With LDA (VWN), we obtain for Li3Lu2ScTe6 in P-31m (remark: doubtful: it includes the strain energy of another functional's geometry) a LiLuTe2–LiScTe2 mixing energy (P-3m1 endmembers as reference) of 2.557 meV atom⁻¹.
Calculations on BeAg2IBr3 in Cm with DFT-r2SCAN yield a mean high-frequency relative permittivity of 3.616 and a static refractive index n(0) averaged over directions of 1.902.